Calculated properties

- the reaction Ir(CH2CHCHCH2)(Cp)* → Ir(CH2CHCHCH)(Cp)* + H* on Ir(100): RPBE//rev-vdW-DF2 (remark: the reactant is unbound in this method, so this means little) Ea from the adsorbed reactant 0.81 eV
- amorphous SiO2 surface model (OH coverage = 4.1 nm⁻²), band of the bend of OH bonded to Si (the highest in wavenumber of 3 such; one mode per cell) at the reacting site before the step O-H* + SiMe3(OMe) → O-SiMe2(OMe)* + CH4, A_cell = 1.5 nm²: r²SCAN+rVV10 (remark: not checked against measurements; one small patch, and a learned potential made the glass) infrared band strength per cell for out-of-plane polarisation 12 km/mol
- amorphous In2O3, O atom (bonded to 4 In; 3.27 Å from the defect) at an O vacancy (charge +2; the missing O was bonded to 4 In; nearest metals In at 2.1 Å, In at 2.1 Å, In at 2.6 Å, In at 3.0 Å and In at 3.5 Å): HSE06 on r²SCAN geometries (remark: such values missed their lab check; a learned potential made the glass) ¹⁷O QCC (C_Q) 2.55 MHz
- ferroelectric t-BaTiO3(001) (space group P4mm) between O-terminated RuO2(110) electrodes in short circuit, 11 cation planes thick, ending in TiO2, rutile RuO2 strained to fit the film, abrupt single-domain model, polarity named as it started, planes counted from the interface that the polarization points away from: r²SCAN+rVV10 (remark: not checked against measurements; the film didn't stay uniform, so its phase and any polarization are only the starting ones) layer-resolved out-of-plane cation–anion polar shift (cation layer 1) 0.22 angstrom, layer-resolved out-of-plane cation–anion polar shift (cation layer 2) 0.20 angstrom, layer-resolved out-of-plane cation–anion polar shift (cation layer 3) 0.08 angstrom, layer-resolved out-of-plane cation–anion polar shift (cation layer 4) 0.07 angstrom, layer-resolved out-of-plane cation–anion polar shift (cation layer 5) 0.08 angstrom, layer-resolved out-of-plane cation–anion polar shift (cation layer 6) 0.07 angstrom
- clean monoclinic HfO2(001) surface, etch step *HfF3 + HF(g) → *HfF3-F + H (on 1 OH), where F is shared with Hf (HF splitting its H-F bond; once the site has reacted with 3 HF), A = 1.06 nm² per surface cell: rev-vdW-DF2//r²SCAN+rVV10 (remark: not checked against measurements; the surface is metastable, as it has a lower form) E_ads before reaction (negative = bound) -0.61 eV, energy change from the separated reactants to the product -1.19 eV
- Sc substituting for one Rh atom 2.2 Å beneath the stepped Rh(211) surface: BEEF-vdW on rescaled rev-vdW-DF2 geometries (remark: the same calculation in rev-vdW-DF2 missed its lab check on pure metals) substitution energy of Sc for Rh relative to bulk Sc and bulk Rh -2.47 eV, segregation energy relative to the equivalent site 4.5 Å below the surface (negative if this site is favored) -0.50 eV
- m-zirconium(IV) oxide, Pt incorporated on the Zr sublattice (Pt_Zr), total spin moment of 0 μB in the -2 charge state and 1 μB in the -3 charge state: DD-r²SCAN (remark: one charge is never the lowest (negative U); from an extrapolated curve; such barriers missed their lab check, and real ones can be far lower) classical barrier for electron capture at charge state -2 (configuration-coordinate diagram) 0.11 eV, ΔEb for e⁻ capture (Marcus), initial charge state -2 0.12 eV
- hexagonal lanthanum sesquioxide, Sb incorporated on the La sublattice (Sb_La), -1 charge state, S = 1/2, symmetry close to Cs: PBEsol on HSE06 geometries (remark: this charge is never the stable one) sum of La atomic spin populations 0.15 electrons, sum of O atomic spin populations 0.43 electrons, sum of Sb atomic spin populations 0.41 electrons
- ordered Mg0.5Zn0.5Se (space group P-4m2), Ti at an interstitial site (Ti_i), alloy with ordered site occupancies: HSE06 shortest Ti–Se bond length, q = +4 2.38 angstrom, shortest Ti–Se bond length, q = +3 2.46 angstrom, shortest Ti–Se bond length, q = +2 2.67 angstrom, shortest Ti–Zn bond length, q = +1 2.68 angstrom
- amorphous GaZnO_x (Ga/Zn = 5/1), metal atom (of those within 4 Å) whose 1s level changes most at an O vacancy (charge +2): LAK ΔSCF on r²SCAN geometries (remark: not checked against measurements; a learned potential made the glass; without the cell's charged background, about 0.2 eV higher per unit of positive charge; most sites include a lasting rearrangement of the glass) average Zn 2p binding energy shift for 7 sites occupied by Zn, with respect to the Zn average in the defect-free film 0.42 eV, lowest Zn 2p chemical shift from the mean zinc binding energy in the defect-free film (7 sites where the atom is zinc) -0.25 eV, highest zinc 2p binding-energy shift among the 7 sites occupied by zinc, with that element's mean in the defect-free film taken as zero 0.87 eV
- clean Ru(0001), band of the bend of SiH bonded to three Ru (mixed with the antisymmetric stretch of H bonded to Ru and Si; symmetric stretch of H bonded to Ru and Si; the higher in wavenumber of 2 such; one mode per cell) at the reacting site before the step SiH3* → SiH2* + H* (earlier: SiH4 dissociates at its bond to H), A_cell = 1.0 nm²: r²SCAN+rVV10 (remark: not checked against measurements; other bonds also changed, which the equation doesn't show) infrared band strength per cell for out-of-plane polarisation 0.0 km/mol
- amorphous phase of As2Se3, reaction As-As + HCl → As-Cl + H-As of one molecule with one As-As bond, at one 2.53 Å bond picked for a low product, with the attacked As bonded to 2 Se and 1 As, and the leaving As to 1 Se and 2 As at angles of 85° and 95° to the bond: PBE0-D3(BJ) on r²SCAN+rVV10 geometries (remark: a learned potential made the glass) calculated zone-centre energy gap of the cell prior to the molecule's arrival 2.72 eV, calculated reactant-state energy gap of the cell at the Gamma point (molecule alongside) 2.69 eV, calculated gamma-point energy gap of the simulation cell at the TS geometry 2.21 eV, calculated supercell band gap at Γ in the product state 2.69 eV